Calculated properties

Tricarbonyl(trimethylenemethane)ruthenium adsorbed on a full inhibitor layer of 1,3-diisopropylimidazol-2-ylidene (bound by IiPr + H* → C9H17N2*; 0.7 per nm²) on amorphous SiO2 with 4.1 OH per nm² (1.45 nm² cell) was studied in HSE06-D3(BJ)//r2SCAN+rVV10 (remark: not checked against measurements; one patch of a glass that a learned potential made; the slab has a lower form), where its molecular adsorption energy (negative if bound) equals -0.70 eV. Within rev-vdW-DF2//r2SCAN+rVV10, tricarbonyl(trimethylenemethane)ruthenium adsorbed on a full inhibitor layer of methanesulfonic acid (bound by MeSO3H → CH3SO3* + ½ H2; 5.6 per nm²), less one molecule per cell, on clean TiN(100) (supercell area of 1.78 nm²) (remark: not checked against measurements; its electronic state is in doubt) is found to have a molecular adsorption energy (negative if bound) of -0.67 eV. Within rev-vdW-DF2//r2SCAN+rVV10, RuO4 adsorbed on a full inhibitor layer of thiophene (bound by thiophene → C4H3S* + ½ H2; 4.7 per nm²), less one molecule per cell, on bare (111) face of copper (supercell area of 1.48 nm²) (remark: not checked against measurements) is found to have a molecular adsorption energy (negative if bound) of -2.60 eV. Within rev-vdW-DF2//r2SCAN+rVV10, dicobalt hexacarbonyl tert-butylacetylene adsorbed on a full inhibitor layer of (dimethylamino)trimethylsilane (bound by SiMe3(NMe2) → SiC5H14N* + ½ H2; 1.9 per nm²) on bare Ru(0001) (1.57 nm² cell) (remark: not checked against measurements; it binds more strongly between the inhibitors) is found to have a molecular adsorption energy (negative if bound) of -0.54 eV. H2O adsorbed on a full inhibitor layer of octylphosphonic acid (bound by OctPO3H2 + OH* → PC8H17O3* + H* + H2O; 5.0 per nm²) on amorphous HfO2 with 6.7×10¹⁴ OH/cm² (supercell area of 1.19 nm²) was studied in HSE06-D3(BJ)//r2SCAN+rVV10 (remark: r2SCAN+rVV10 missed its lab check on layers' densities and losses; one patch of a glass that a learned potential made), where its molecular adsorption energy (negative if bound) equals -0.17 eV. Within rev-vdW-DF2//r2SCAN+rVV10, WF6 adsorbed on a full inhibitor layer of acetic acid (bound by AcOH → C2H3O2* + ½ H2; 7.4 per nm²), less one molecule per cell, on bare (110) face of tungsten (supercell area of 1.48 nm²) (remark: not checked against measurements; the adsorbed precursor is ionized, so this holds only at about one per cell) is found to have a molecular adsorption energy (negative if bound) of -0.99 eV. (1,3-cyclohexadiene)(p-cymene)ruthenium adsorbed on bare (110) face of molybdenum (supercell area of 1.12 nm²) was studied in rev-vdW-DF2//r2SCAN+rVV10 (remark: this method missed its lab check on desorption; crowded by its periodic images; the adsorbed molecule has a nearly broken bond), where its molecular adsorption energy (negative if bound) equals -4.88 eV.